DFT results

Task: estimate the r2SCAN result for hexagonal Rh3Y2Si in P6_3/mmc, hexagonal.
Answer: density of states within about 0.4 eV of the Fermi level 0.488 states/eV per atom

Task: estimate the PBEsol result for Pd substituting for Ir (next to 1 Fe and 7 Ga) in FeIr6Ga5 in C2/m (1 in 12).
Answer: density of states within about 0.4 eV of the Fermi level 0.492 states/eV per atom, spin polarisation near the Fermi level -33.86 %, net spin moment of the cell 7.643 μB and largest spin moment on one atom 3.092 μB

Task: estimate the HLE17 result for the point defect Cu_Au⁰ in cubic Cu4AuGd in F-43m, cubic (supercell size: 24 atoms).
Answer: density of states within about 0.4 eV of the Fermi level 1.157 states/eV per atom, spin polarisation near the Fermi level -67.77 %, net spin moment of the cell 28.84 μB and largest spin moment on one atom 6.595 μB

Q: What does PBEsol give for monoclinic Cu4Pd8Y in C2/m, monoclinic?
A: The density of states within about 0.4 eV of the Fermi level is 0.875 states/eV per atom.

Task: estimate the r2SCAN result for the point defect Mn_V in L12 Pd3V (site fraction 1/8).
Answer: density of states within about 0.4 eV of the Fermi level 0.926 states/eV per atom, spin polarisation near the Fermi level 54.72 %, net spin moment of the cell 14.65 μB and largest spin moment on one atom 4.228 μB

Task: estimate the MVS result for the point defect Pt_Mg⁰ in tetragonal Pt6Mg2B in P4/mmm, tetragonal (supercell size: 36 atoms).
Answer: density of states within about 0.4 eV of the Fermi level 0.527 states/eV per atom

Task: estimate the r2SCAN+SOC result for the point defect In_Si in monoclinic Ga2Ba3Si2 in C2/m, monoclinic (site fraction 1/10).
Answer: density of states within about 0.4 eV of the Fermi level 0.431 states/eV per atom

Task: estimate the rSCAN result for tetragonal Pt4Ir in I4/m, tetragonal.
Answer: density of states within about 0.4 eV of the Fermi level 1.372 states/eV per atom